Simulation summary

formula  symmetry  theory  remark  top optical phonon [cm-1]
TaAsP  C2/m  PBEsol  without LO-TO splitting  419
trigonal NiAgIn3  P3m1  PBE  without LO-TO splitting  189
rhombohedral ordered Ga0.25Al0.75As0.25Sb0.75  R3m  PBE  without LO-TO splitting  341
tetragonal Sr2ScVO6  I4/m  SevenNet-l3i5 (machine-learned potential)  without LO-TO splitting  759
monoclinic FeCo4  C2/m  PET-OMat-S (machine-learned potential)  without LO-TO splitting  265
orthorhombic HfTaNbC3  Imm2  PET-OMat-S (machine-learned potential)  without LO-TO splitting  631
orthorhombic W3GeSi5  Fmm2  PET-OMat-S (machine-learned potential)  without LO-TO splitting  415
monoclinic ordered InTe0.25Se0.5S0.25  Pm  PBE+D3(BJ)  without LO-TO splitting  272
W3Ge2Si4  Fmm2  PET-OMat-S (machine-learned potential)  without LO-TO splitting  395
FeTi2S2Se2  C2/m  MACE-MPA-0 (machine-learned potential)  without LO-TO splitting  298
PdPt5Ge3  Amm2  PET-OMat-S (machine-learned potential)  without LO-TO splitting  242
orthorhombic Ta2VW3  Cmmm  PET-MAD-S 1.6 (machine-learned potential)  without LO-TO splitting  246